Crystal & Symmetry & System & Method & Remark & Isotropic component of the tin-119 hyperfine tensor [MHz] & Anisotropic ¹¹⁹Sn hyperfine coupling constant b (A∥ = a + 2b) [MHz] \\
\hline
rutile SnO2 & P42/mnm & Ag on Sn's site, charge -1, spin 1, about D2h symmetry, nucleus: Sn with 6 O at 2.02 to 2.08 Å, 3.72 Å from the atom with the most spin, mean of 4 alike & PBEsol on HSE06 geometries & the isotropic part lacks core polarization & -103 & -3.10 \\